DFT results

Calculations on an adatom of K on free-standing monolayer 2H-WS2 with r²SCAN+rVV10 (remark: depends on the cell's size; not checked against measurements) yield an E_f(q = 0), μ_K = μ(bcc K) of -0.72 eV.
With HSE, we obtain for Ta on W's site beside O on Se's site in free-standing monolayer 2H-WSe2 (remark: a lower bound, as the guest's own compounds aren't counted; not checked against measurements) an E_form (neutral, W-rich, Ta ref. bcc Ta, O ref. O2 gas) of -3.36 eV and an E_form (neutral, Se-rich, Ta ref. bcc Ta, O ref. O2 gas) of -4.33 eV.